Computed values

We ran LAK on r2SCAN geometries on an In atom (with a share of the trapped electrons; neighbours O at 2.19, 2.20 and 2.21 Å; nearest metal Zn at 2.75 Å; 1.45 Å from the defect) at an O vacancy (charge 0; the missing O was bonded to 1 In, 1 Ga and 2 Zn; nearest metals In at 1.4 Å, Zn at 1.8 Å, Zn at 2.6 Å, Ga at 3.0 Å and Ga at 3.6 Å) in amorphous phase of In-Ga-Zn-O with 3:1:2 cation stoichiometry (remark: such values missed their lab check, which had only other elements; a learned potential made the glass) and found that its ¹¹⁵In C_Q is -286 MHz and its asymmetry ηQ of the quadrupole coupling tensor is 0.51.
We ran HSE06 on r2SCAN geometries on an O atom (bonded to 1 Ga and 2 Zn at 1.80 to 1.95 Å) in amorphous Ga-Zn oxide (Ga:Zn = 1:1) (defect-free, quenched sample 2) (remark: such values missed their lab check; a learned potential made the glass) and found that its ¹⁷O NMR quadrupolar coupling parameter C_Q is 4.45 MHz.
We ran HSE06 on r2SCAN geometries on a Ga atom (bonded to 5 O; 3.25 Å from the defect) at interstitial H (charge -1; as H on metal; nearest metals Zn at 1.6 Å, Zn at 2.0 Å, Zn at 2.6 Å, Ga at 3.1 Å and Ga at 3.2 Å) in amorphous InGaZnO4 of low density (5.53 g/cm³) (remark: such values missed their lab check; a learned potential made the glass; usually not the lowest form at this charge) and found that its ⁷¹Ga quadrupole coupling constant (C_Q) is -15.0 MHz.
We ran HSE06 on r2SCAN geometries on InAs (F-43m) with Ge on 3.7% of the As sites (6.6×10²⁰ cm⁻³) (periodic array of neutral dopants, at the undoped r2SCAN+rVV10 lattice, no spin-orbit coupling) (remark: this method missed its lab check) and found that its optical band gap widening is 0.322 eV, its optical effective mass of holes m*_opt is 0.453 m₀ and its ħω_p is 1.42 eV.
We ran r2SCAN+rVV10//rev-vdW-DF2 on the reaction NH* + O* → OH* + N* on Si-terminated CoSi2(111) precovered with 16.1 Si per nm² (simulation cell of 1.12 nm² in the surface plane) (remark: the same calculation in rev-vdW-DF2 missed its lab check on clean surfaces' barriers) and found that its activation energy relative to the separately adsorbed reactants is 0.57 eV and its transition-state destabilization relative to the clean surface, both energies referenced to the gas (positive = less stable) is -0.25 eV.
When hydrogen interstitial defect in a-In-Zn-O, In/Zn = 1/1 (simulation cell of 162 atoms, sample ID 6) is calculated with DD-PBE0 + transition-state theory with r2SCAN prefactors (remark: a learned potential made the glass; the activation energy is too high, to judge by measurements; the highest saddle's energy is only estimated), the log10(D [cm²/s]) (q = +1, T = 100 °C) is -16.0, the log10(D [cm²/s]) (q = +1, T = 200 °C) is -13.0, the log10(D [cm²/s]) (q = +1, T = 300 °C) is -11.2 and the log10(D [cm²/s]) (q = +1, T = 400 °C) is -9.9.
When the In + Bi system (two neutral atoms in free space) (lowest state found, φ defined by V(r) = (Z_1Z_2e²/4πε_0r)φ(r)) is calculated with scalar-relativistic r2SCAN (remark: not checked against measurements), the screening function at an interatomic distance of 0.9 Å is 0.00863, the screening function at an interatomic distance of 1 Å is 0.00610 and the screening function at an interatomic distance of 1.1 Å is 0.00429.
We ran r2SCAN+rVV10 on the reaction C2H5* → H* + C2H4(g) (β-hydride elimination; the group's β H atom goes to a surface Ga atom that is bonded to its site) at the two atoms of one dimer (As-C2H5 and bare As) on otherwise clean GaAs(001)-β2(2×4) (the dimer is a top one, 2.55 nm² cell) and found that its d(H-Ga) of the new bond, product is 1.55 angstrom.